First-principles data

| formula | case | theory | result |
|---|---|---|---|
| the transition state of the gas-phase ligand exchange CrO2Cl2 + Al(N(CH3)2)3 → CrO2(N(CH3)2)Cl + Al(N(CH3)2)2Cl | singlet path | ωB97X-D3(BJ) | Cr-Cl distance (breaking bond) 2.13 Å; Cr-Cl Mayer bond order (breaking bond) 0.98; Al-N distance (breaking bond) 1.79 Å; Al-N Mayer bond order (breaking bond) 1.06; Cr-N distance (forming bond) 3.40 Å; Cr-N Mayer bond order (forming bond) 0.05 |
| the gas-phase protolysis CrO2Cl2 + (CH3)2NNH2 → CrO2(CH3N(CH3)NH)Cl + HCl | - | ωB97X-D3(BJ) | Cr-Cl distance (reacting bond in the first reactant) 2.11 Å; Cr-Cl Mayer bond order (reacting bond in the first reactant) 1.05; Hirshfeld charge on the Cr in the first reactant 0.70 e; H-N distance (reacting bond in the second reactant) 1.01 Å; H-N Mayer bond order (reacting bond in the second reactant) 0.99 |